reduced-density amorphous InGaZnO₄ (ρ = 5.53 g cm⁻³), O atom (neighbours In at 2.10 Å (which has 5 O), In at 2.17 Å (5 O), In at 2.26 Å (6 O), In at 2.35 Å (6 O); 2.31 Å from the defect) at an O vacancy (charge +2; the missing O was bonded to 2 In and 2 Ga; nearest metals In at 2.3 Å, Ga at 2.5 Å, In at 2.6 Å, Ga at 3.0 Å and Ga at 3.3 Å), broadened by 1 eV, energy scale aligned to the experimental peak of ZnO by LAK with a full core hole on r2SCAN geometries (remark: not checked against measurements; a learned potential made the glass) → peak cross-section of the O K-edge absorption (1st of 2 peaks) 1.09 Mb, peak cross-section of the O K-edge absorption (2nd of 2 peaks) 0.66 Mb